AlMo2C (space group R-3m), same cell size and shape as Ti2AlC / DFT (PBEsol) / density of states within about 0.2 eV of the Fermi energy 1.107 states/eV per atom / avg. Fermi velocity vF 2.980 10⁵ m/s
TaAgCs2Se4 (space group Fddd), -1% uniaxial deformation along [010] / HSE06 hybrid DFT / calculated min. direct gap 3.104 eV
Pb2Ag2S3 (space group C2/m) / PET-OMAD-S (machine-learned potential) / Voigt–Reuss–Hill shear modulus 15.47 GPa / isotropic Young's modulus in the Voigt–Reuss–Hill (VRH) scheme 40.50 GPa / polycrystalline Poisson's ratio ν (Hill average) 0.309 / aggregate compressional wave velocity VP 2.780 km/s / vt (polycrystal) 1.460 km/s / Debye temperature from elastic wave velocities 169.1 K
Hg2Cd3MgS6 (space group P3m1) / PET-OMAD-S (machine-learned potential) (remark: without LO-TO splitting) / highest-frequency Γ mode without LO–TO splitting 355 cm-1
ZrGe2C3 (space group Imm2) / DFT (PBEsol) (remark: without LO-TO splitting) / highest-frequency Γ mode without LO–TO splitting 706 cm-1
Ga5In2Sb7 (space group R3m) / DFT (PBEsol) / bulk modulus K 48 GPa
Zn2CdMg2Te5 (space group Imm2) / HLE16 / calculated min. direct gap 2.254 eV
CdHgS2 (space group Cm) / HSE06 hybrid DFT / average volume per atom 25.7 Å³/atom
VWC2 (space group Amm2) / DFT (PBEsol) / Debye temperature from elastic wave velocities 667.5 K
Ca2SrTeO6 (space group R-3) / DFT (PBEsol) / static relative permittivity 12.0
RbClF2 (space group C2/m) / DFT (PBEsol) / electron effective mass m* 1.44 m_e
WRuCo2 (space group P4/mmm) / HSE06 hybrid DFT / bulk modulus K 325 GPa
CdKCs2F6 (space group C2/m) / r2SCAN meta-GGA (remark: doubtful) / calculated band gap 0.00 eV
FeLaF6 (space group Fm-3m), +0.8% (110) biaxial strain / HSE06 hybrid DFT / magnetization M 0.62 μ_B/atom
Ca2GeTe2F2 (space group P-4m2) / PBEsol+SOC / average volume per atom 22.8 Å³/atom
Zn4NiY (space group R3m) / WC / average volume per atom 15.3 Å³/atom
KAlS2 (space group R-3m) / WC / bulk modulus K 58 GPa
GaPd3Ba2 (space group Pmm2), same cell size and shape as Ba2Au3Ga / r2SCAN meta-GGA / density of states within about 0.2 eV of the Fermi energy 0.443 states/eV per atom
BiLiRb2 (space group Cmcm) / MACE-MPA-0 (machine-learned potential) (remark: without LO-TO splitting) / highest-frequency Γ mode without LO–TO splitting 402 cm-1
Yb4Sb2O (space group I4/mmm), same cell size and shape as Eu4Sb2O / PBEsol+SOC (remark: 4f levels left out) / calculated min. direct gap 0.748 eV
ZrGe (space group Fm-3m) / PET-OMAD-S (machine-learned potential) (remark: without LO-TO splitting) / highest-frequency Γ mode without LO–TO splitting 249 cm-1
rocksalt BaO (space group Fm-3m) / HSE06 hybrid DFT / calculated min. direct gap 3.299 eV [experimental value: smallest direct gap = 3.98 eV (NaCl type, single crystal, 2 K, direct gap at X point)]
Nb3B4 (space group Immm) / DFT (PBEsol) / density of states within about 0.2 eV of the Fermi energy 0.295 states/eV per atom
Re3FeTiSc (space group R3m) / DFT (PBEsol) / density of states within about 0.4 eV of the Fermi energy 0.872 states/eV per atom / spin polarisation near the Fermi level 3.84 % / Γ-point frequency of the computational cell's topmost phonon branch 321.5 cm-1 / largest local magnetic moment (spin contribution) 1.960 μ_B / mixing energy relative to ScTiFe4 and ScTiRe4 in the F-43m structure 1.310 meV per atom
AlAuPt2 (space group P4/mmm) / optB88-vdW (remark: doubtful) / avg. Fermi velocity vF 4.600 10⁵ m/s
IrZrLiSi (space group F-43m) / TM / average volume per atom 14.5 Å³/atom
TiSi5Mo2Ru4 (space group I4/mmm) / HSE06 hybrid DFT / ΔHf -0.66 eV atom⁻¹
Al3CuSc3Ge2 (space group P-62m) / PET-OMAD-S (machine-learned potential) / average volume per atom 16.9 Å³/atom
CoCdOS (space group P4/nmm) / HSE06 hybrid DFT / magnetization M 0.71 μ_B/atom
MgCdHg3Te5 (space group R3m) / HISS / calculated min. direct gap 0.858 eV
SnIn3Ge2Sb3 (space group R3) / revTPSS (remark: doubtful: it includes the strain energy of another functional's geometry) / mixing energy relative to InSnSb and InGeSb in the P3m1 structure 6.874 meV per atom
K2Li4LaAcAs4 (space group C2/m), +0.5% biaxial strain in the (001) plane / r2SCAN meta-GGA / average volume per atom 25.6 Å³/atom